Computed values

| Compound | System | Method | Remark | Surface stress along the 5.12 Å cell edge (tensile positive) [N/m] | Surface stress f⊥ (perpendicular to the 5.12 Å cell edge, positive for tension) [N/m] | Unsigned shear surface stress along the cell's 5.12 Å side [N/m] |
|---|---|---|---|---|---|---|
| unsupported (11-20) slab of corundum-type α-Al2O3 (space group R-3c) containing 6 cation layers | reference cell for hkl: 4.8 × 4.8 × 13.0 Å, adsorbate loading per face: 4 H2O per 36 Å² | r2SCAN+rVV10 | not checked against measurements | -3.29 | -0.49 | 0.84 |